1. orthorhombic ScMnNi [Imma, #74]: r²SCAN+SOC Mn orbital moment for magnetization along the a axis 0.013 μB, orbital moment μL of Mn for b-axis magnetisation 0.011 μB
2. rhombohedral HgGaSbTe [R3m, #160]: r²SCAN+rVV10 zz component of the Hg electric-field-gradient tensor in its principal axis system -16.9 ×10²¹ V/m², asymmetry parameter η of the Hg EFG tensor 0.00, size of the Hg NMR quadrupolar coupling CQ 158 MHz, highest NQR transition frequency for Hg 79.2 MHz
3. SiO2(101) (P4_12_12) covered by Ta2O5(100): r²SCAN+rVV10 work of separation (WoS) 2.17 J m-2, dipole-induced potential shift at the interface 0.31 eV
4. Bi2ScIrO8 [Cmmm]: DFT (r2SCAN) asymmetry parameter η of the Bi EFG tensor 0.00
5. F-terminated diamond(001) covered by ScAg4: DFT (r2SCAN) interface energy E_int -2.78 J m-2
6. orthorhombic Tl2AuTaS4 [Fddd, #70]: r²SCAN+rVV10 asymmetry parameter η of the Ta EFG tensor 0.52, highest NQR transition frequency for Ta 22.6 MHz
7. trigonal TlMnSbCl6 [P312, #149]: r²SCAN+SOC orbital moment of Mn with magnetisation in the [−0.30 0 1] direction 0.005 μB, orbital moment of Mn with magnetisation in the [1 0 0.31] direction 0.005 μB
8. tetragonal Ca5AuGa4 [P4/mmm, #123], 197Au Mössbauer spectrum: DFT (r2SCAN) QS(Au) -0.42 mm/s, zz component of the Au electric-field-gradient tensor in its principal axis system -3.99 ×10²¹ V/m², asymmetry parameter η of the Au EFG tensor 0.00
9. orthorhombic BaSrMnS3 [Cmcm, #63]: r²SCAN+SOC Mn orbital magnetic moment (spin quantization axis along [140]) 0.007 μB, orbital moment of Mn with magnetisation in the [1 −0.03 0] direction 0.007 μB
10. n = 2 Ruddlesden–Popper Sr3Ti2O7: DFT (r2SCAN) hole-polaron mass m_pol 6.3 m_0
11. tetragonal Ga2SbP [I-42d, #122], phosphorus vacancy: DD-RSH-CAM (remark: further charges may be stable) (-/+) CTL above the VBM 0.45 eV, (-/+) CTL below the CBM 1.19 eV, (2-/-) CTL above the VBM 1.53 eV, (2-/-) CTL below the CBM 0.11 eV, (3-/2-) CTL above the VBM 1.54 eV, (3-/2-) CTL below the CBM 0.09 eV
12. trigonal Ti3NbIn2N2 [P3m1, #156]: DFT (r2SCAN) single-crystal elastic constant C11 278 GPa, single-crystal elastic constant C12 85.5 GPa, single-crystal elastic constant C13 104 GPa, single-crystal elastic constant C33 281 GPa, single-crystal elastic constant C44 103 GPa, single-crystal elastic constant C14 -0.9 GPa
13. rhombohedral Bi2TeI [R-3m, #166], holes: r²SCAN+SOC (remark: The undoped crystal's own electrons and holes change the coefficient by 10 μV/K or more up to 10²⁰ per cm³ at 300 K, up to 10²⁰ at 600 K and up to 10²¹ at 900 K, and the second set's often at heavier doping and lower temperature too. Those values, of which some even have their sign reversed, hang on the overlap, and on giving electrons and holes the same relaxation time. r2SCAN can close a real gap. HSE06 gives these bands no gap) thermoelectric power at 600 K and a carrier density of 1e+18 cm⁻³ -5 μV/K
14. Cs6Au2I3Cl [C2/m]: r²SCAN+rVV10 zz component of the Au electric-field-gradient tensor in its principal axis system -1.77 ×10²¹ V/m², asymmetry parameter η of the Au EFG tensor 0.03, size of the Au NMR quadrupolar coupling CQ 23.4 MHz, highest NQR transition frequency for Au 11.7 MHz
15. L12 Cu3Au [Pm-3m, #221], neutral gold vacancy, Au-rich growth conditions: DFT (r2SCAN) (remark: ends as Cu on Au's site, 4.6 Å from a vacancy of Cu) ΔEf 1.12 eV
16. triclinic C13H13N5O6 [P-1, #2]: r²SCAN+rVV10 shifted to the HSE06 gap Abbe number 8.2
17. Sc2O2Se [P63/mmc]: r²SCAN+SOC intrinsic σ/τ along the a axis at 600 K 1.6e-05 ×10¹⁸ per Ω m s, ratio of c-axis electrical conductivity to relaxation time at 600 K without doping 4.7e-06 ×10¹⁸ per Ω m s
18. tetragonal LaBiCu2O2S2 [P4mm, #99], manganese incorporated on the copper sublattice, in the growth regime where the defect forms most readily: r²SCAN with HSE06 band edges (remark: further charges may be stable) defect formation energy E^f for a mid-gap Fermi level 0.87 eV
19. rhombohedral Ba2ZnGa [R3m, #160]: r²SCAN+rVV10 net magnetization 0.00 μB per atom
20. FeMo2O8(O2) [P-1]: r²SCAN+rVV10 largest sphere-integrated spin magnetic moment 3.70 μB
21. monoclinic Na3IrCl7 [Cm, #8]: r²SCAN+rVV10 abs(m_spin) on Ir (SOC) 0.08 μB, total spin magnetization with SOC 0.16 μB per formula unit
22. non-crystalline Si3N4, cadmium incorporated on the silicon site: hybrid DFT (HSE06) (remark: this method failed its lab check in oxides; a learned potential made the glass) standard deviation of the (-1/-2) trap level above EV among sites 0.26 eV
23. monoclinic Sm2CoScO6 [P2_1/c, #14], magnesium incorporated on the scandium sublattice, in the growth regime where the defect forms most readily: r²SCAN with HSE06 band edges (remark: further charges may be stable) defect formation energy E^f for a mid-gap Fermi level -0.43 eV
24. Ti6NbMo2 [P-3m1]: DFT (r2SCAN) asymptotic Curie temperature 86 K
25. monoclinic AcCoN3 [C2/m, #12]: r²SCAN shifted to the HSE06 gap direct-transition absorption coefficient α(589 nm) 18 per μm
26. monoclinic KCu4AsS4 [P2_1, #4], structure from r2SCAN relaxation: G₀W₀@PBE calculated smallest valence-to-conduction band separation at the same k-point 2.22 eV
27. cubic HfCoIrGa [F-43m, #216]: r²SCAN+SOC local orbital moment on Co for spin quantisation along the c axis 0.046 μB, local orbital moment on Ir for spin quantisation along the c axis 0.027 μB, Ir orbital moment for magnetization along the a axis 0.009 μB
28. half-Heusler VCoSn [F-43m]: HSE06+SOC undoped Seebeck coefficient at 600 K in the density-of-states scattering model -734 μV/K, undoped Seebeck coefficient at 900 K in the density-of-states scattering model -530 μV/K
29. monoclinic CsFePuS3 [P2_1/m, #11]: r²SCAN+rVV10 barycentre of the filled part of the Pu 5f band referenced to the Fermi energy -0.98 eV, number of 3p electrons per sulfur atom in filled states 4.7, barycentre of the filled part of the S 3p band referenced to the Fermi energy -3.34 eV
30. rhombohedral cobaltic sulfide [R-3, #148]: DFT (r2SCAN) Curie point 99 K, asymptotic Curie temperature 39 K, magnon bandwidth W 301 meV
31. CaLaPtGe2 [C2/m], neutral La vacancy, La-rich: DFT (r2SCAN) (remark: ends as Ca on La's site, 4.4 Å from a vacancy of Ca) ΔEf 4.00 eV
32. orthorhombic CuZnIrO4 [Imma, #74]: r²SCAN+U zz component of the Ir electric-field-gradient tensor in its principal axis system -18.0 ×10²¹ V/m², asymmetry parameter η of the Ir EFG tensor 0.67, size of the Ir NMR quadrupolar coupling CQ 355 MHz, highest NQR transition frequency for Ir 190 MHz